Simulation summary

TiSeTe in P21/m by MS0 → DOS near EF (about ±0.2 eV) 0.287 states/eV per atom
MgAuP in P6₃/mmc, #194 by LDA → DOS near EF (about ±0.2 eV) 0.205 states/eV per atom
Hf5C4O in Immm by HISS → DOS near EF (about ±0.2 eV) 0.133 states/eV per atom
B₅N₄Sb in Imm2, #44 by r²SCAN → DOS near EF (about ±0.2 eV) 0.149 states/eV per atom
Ta₆CuP₂ in P-62m, #189 by TM → DOS near EF (about ±0.2 eV) 0.712 states/eV per atom
Ru₄Mo₃ in I4/mmm, #139 by GGA-PBEsol → DOS near EF (about ±0.2 eV) 1.321 states/eV per atom
B20 rhodium monogermanide by r²SCAN → DOS near EF (about ±0.2 eV) 0.249 states/eV per atom, energy per atom referenced to the Pnma structure 68.01 meV per atom
Y₂TiIrSi₂ in P-4m2, #115, in the unit cell of Y₂TiCoSi₂ by HSE → DOS near EF (about ±0.2 eV) 0.688 states/eV per atom
Sc4RuCo2Zn in R-3m by WC → DOS near EF (about ±0.2 eV) 0.609 states/eV per atom
corundum-type dititanium trioxide in R-3c, #167, +3% [1-100] uniaxial strain by GGA-PBEsol → DOS near EF (about ±0.2 eV) 0.542 states/eV per atom, total energy per atom referenced to zero strain 6.191 meV per atom, uniaxial stress σ (positive in tension) 6.949 GPa
RhPdNi2Ge2 in P4mm, -0.75% uniaxial strain along [100] by vdW-DF-cx → DOS near EF (about ±0.2 eV) 0.396 states/eV per atom
VMo₈ in I4/mmm, #139, biaxial ε∥ = +0.8%, (001) plane by HSE → DOS near EF (about ±0.2 eV) 0.421 states/eV per atom
TiMn₂Se₆ in P-3m1, #164, 4 GPa by r²SCAN → DOS near EF (about ±0.2 eV) 0.322 states/eV per atom, electron spin polarization in an energy window around EF 62.35 %, maximum spin magnetic moment on a single atom 3.322 μ_B
Mo₂HfSe₆ in C2/m, #12 by r²SCAN+rVV10 → DOS near EF (about ±0.2 eV) 0.252 states/eV per atom
YPd₅Al₂ in I4/mmm, #139, 5 GPa by LAK → DOS near EF (about ±0.2 eV) 0.252 states/eV per atom
NbMo₂Ge₂Si₄ in Fmm2, #42 by r²SCAN → DOS near EF (about ±0.2 eV) 0.303 states/eV per atom, Hill-averaged shear modulus GH 153.4 GPa, modulus of elasticity (Hill average) 362.6 GPa, Poisson's ratio (Hill) 0.182, polycrystalline P-wave velocity 7.518 km/s, transverse sound velocity vt of the polycrystalline aggregate 4.686 km/s
VZnGa₂ in I-4m2, #119, +1.2% [001] uniaxial strain by GGA-PBEsol → DOS near EF (about ±0.2 eV) 0.477 states/eV per atom, mean Fermi velocity ⟨vF⟩ 3.764 10⁵ m/s, total energy per atom referenced to zero strain 1.241 meV per atom, uniaxial stress σ (positive in tension) 2.450 GPa
plutonium selenide in Pm-3m, #221 by LDA (VWN) → DOS near EF (about ±0.2 eV) 2.376 states/eV per atom, mean Fermi velocity ⟨vF⟩ 1.028 10⁵ m/s, electron spin polarization in an energy window around EF 90.48 %, maximum spin magnetic moment on a single atom 5.275 μ_B
CePtPO in P4/nmm, #129, 8 GPa by GGA-PBEsol → DOS near EF (about ±0.2 eV) 0.983 states/eV per atom
InB₃NP₃ in Pm, #6 by GFN1-xTB (tight binding) → DOS near EF (about ±0.2 eV) 0.144 states/eV per atom
Sc₃Ag₂In in P4/mmm, #123 by HSE → DOS near EF (about ±0.2 eV) 0.495 states/eV per atom
HgSb₂ in P-3m1, #164 by r²SCAN+D4 → DOS near EF (about ±0.2 eV) 0.310 states/eV per atom, mean Fermi velocity ⟨vF⟩ 8.288 10⁵ m/s
NiZn₂Al in P6₃/mmc, #194 by HSE → DOS near EF (about ±0.2 eV) 0.196 states/eV per atom
ordered Hf₀.₅Ti₀.₅Zr₂Si₂ in P4/m, #83 by HSE → DOS near EF (about ±0.2 eV) 0.600 states/eV per atom
La2FeGaC in P4/mmm, on the lattice of Sc2FeGaC by GGA-PBEsol → DOS near EF (about ±0.2 eV) 0.780 states/eV per atom, maximum spin magnetic moment on a single atom 0.000 μ_B
MoRu₃Ni₂ in Amm2, #38 by r²SCAN → DOS near EF (about ±0.2 eV) 1.001 states/eV per atom
BaCaRh4In2 in P2/m, +2.4% biaxial strain in the (001) plane by r²SCAN → DOS near EF (about ±0.2 eV) 0.718 states/eV per atom, total energy per atom referenced to zero strain 8.450 meV per atom, mean in-plane normal stress in the tension-positive convention 2.312 GPa
CaFe3O4 in Pm-3m, spins 120° order by LDA → DOS near EF (about ±0.2 eV) 0.930 states/eV per atom, maximum spin magnetic moment on a single atom 3.288 μ_B, ΔE vs. the FM-start solution 151.1 meV per Fe atom
TiAu₂ in I4/mmm, #139, +2.4% [100]/[001] shear strain by TM → DOS near EF (about ±0.2 eV) 0.503 states/eV per atom, mean Fermi velocity ⟨vF⟩ 2.669 10⁵ m/s, electron spin polarization in an energy window around EF 41.56 %, maximum spin magnetic moment on a single atom 0.315 μ_B, total energy per atom referenced to zero strain 2.554 meV per atom, shearing stress 2.085 GPa
cerium gallate in R-3c, #167 by PBEsol+SOC → DOS near EF (about ±0.2 eV) 1.667 states/eV per atom, maximum spin magnetic moment on a single atom 0.904 μ_B, maximum absolute local orbital moment 1.143 μ_B
Ba2PtCu in R3m, -2.25% biaxial strain in the (0001) plane, other dimensions held by HSE → DOS near EF (about ±0.2 eV) 0.799 states/eV per atom, mean Fermi velocity ⟨vF⟩ 3.640 10⁵ m/s, total energy per atom referenced to zero strain 9.696 meV per atom, mean in-plane normal stress in the tension-positive convention -1.847 GPa
Ru₃Mo₃Ni₂ in P4mm, #99, in the unit cell of W₃Mo₃Ni₂ by HSE → DOS near EF (about ±0.2 eV) 0.456 states/eV per atom, Hill-averaged shear modulus GH 110.5 GPa, modulus of elasticity (Hill average) 278.9 GPa, elastic stiffness c11 305.4 GPa, elastic stiffness c12 143.4 GPa, elastic stiffness c13 138.5 GPa